| formula | symmetry | theory | remark | result |
|---|---|---|---|---|
| La4 S4 Y1 | I4/m | r²SCAN+rVV10 | - | minimum Y–S interatomic distance 2.77 angstrom; minimum La–S interatomic distance 2.87 angstrom |
| H3 K1 Na1 Rb1 | P2<sub>1</sub>/m | DFT (r2SCAN) | - | m<sub>e</sub>* (23° from [100]) 0.45 m₀; m<sub>e</sub>*[010] 0.72 m₀; electron effective mass at 4° from [101] 0.76 m₀ |
| Ni1 Sb2 Tb1 | P4/nmm | DFT (r2SCAN) | - | interband contribution to ε<sub>2</sub> at 3 eV 10; interband contribution to ε<sub>2</sub> at 5 eV 8.9 |
| Ca1 O7 V2 Zr1 | C2 | r²SCAN+U | - | effective hole mass along a direction 19° from the a axis 3.3 m₀; effective mass of holes at 19° to the ab-plane normal 6.4 m₀; hole effective mass along b 7.2 m₀ |
| H2 I1 Nd1 | R-3m | hybrid DFT (HSE06) | 4f levels left out | calculated smallest direct band-gap energy E<sub>g</sub>,dir 2.66 eV; calculated band gap with SOC 2.35 eV; calculated direct gap E<sub>g</sub>,dir with spin-orbit coupling included 2.60 eV |
| Co2 Pd1 S12 Ta4 | C2/m | r²SCAN+rVV10 | - | Co 3d orbital occupancy per atom 7.7; mean energy of the filled cobalt 3d states measured from the Fermi level -1.88 eV; Pd 4d orbital occupancy per atom 8.8; mean energy of the filled palladium 4d states measured from the Fermi level -3.15 eV; Ta 5d orbital occupancy per atom 3.8; S 3p orbital occupancy per atom 4.4 |
| C<sub>12</sub>H<sub>11</sub>ClN<sub>4</sub>O<sub>4</sub> | P-1 | r²SCAN+rVV10 | - | Bader partial charge averaged over C sites 0.41 e; Bader partial charge averaged over H sites 0.21 e; Bader partial charge averaged over O sites -0.87 e; Bader partial charge averaged over N sites -0.90 e; Bader partial charge averaged over Cl sites -0.20 e |
| Bi1 Cl6 K2 Rb1 | R3 | r²SCAN+rVV10 | - | m<sub>e</sub>* 3.40 m₀ |
| Ca5 Ga6 Y1 | Immm | DFT (r2SCAN) | - | width of the hyperbolic region 0.00 eV; avg. Im ε<sub>inter</sub> for λ from 800 to 2500 nm 25 |
| Ba6 Br2 S3 Se1 | C2/m | r²SCAN+rVV10 | - | ε′(633 nm) 1.3; dielectric loss factor ε″ at 633 nm wavelength 0.32 |
| NiPd3Si4 | P21/m | DFT (r2SCAN) | - | avg. Im ε<sub>inter</sub> for λ from 800 to 2500 nm 19 |
| La2 Mg1 Sc1 | P4mm | DFT (r2SCAN) | - | La 5d partial density of states at the Fermi level per eV per La atom 0.97; La 4f partial density of states at the Fermi level per eV per La atom 0.11; Sc 3d partial density of states at the Fermi level per eV per Sc atom 1.07 |
| Sc2MgIn | Cmcm | DFT (r2SCAN) | - | second-order elastic constant C<sub>44</sub> 13.9 GPa; second-order elastic constant C<sub>55</sub> 65.1 GPa; second-order elastic constant C<sub>66</sub> 59.3 GPa |
| Fr2 I6 Na1 Pu1 | Fm-3m | r²SCAN+U | - | size of the spin moment per plutonium atom with spin-orbit interaction included 4.74 Bohr magnetons; net spin moment with SOC 4.86 μB per formula unit |
| Pd12In3Ge | P4/mmm | DFT (r2SCAN) | - | Ge 4s orbital occupancy per atom 1.5; mean energy of the filled germanium 4s states measured from the Fermi level -8.42 eV; Ge 4p orbital occupancy per atom 2.4; mean energy of the filled germanium 4p states measured from the Fermi level -4.36 eV |
| Ga1 O5 Sr1 U1 | C2/c | r²SCAN+U shifted to the HSE06 gap | - | direct absorption onset at α = 1 μm⁻¹ 5.45 eV; calculated absorption edge offset above E<sub>g</sub> 1.51 eV; direct absorption onset at α = 10 μm⁻¹ 5.66 eV; direct absorption coefficient at 589 nm 0.00 per μm; ideal PCE at 0.5 μm absorber thickness (direct transitions only) 0.0 % |